First-principles data

We ran WC on Ir substituting for Si in tetragonal SiS2 (space group I-42d) (1 in 8) and found that its net spin magnetisation per cell is 1 μ_B and its largest on-site spin moment is 0.399 μ_B.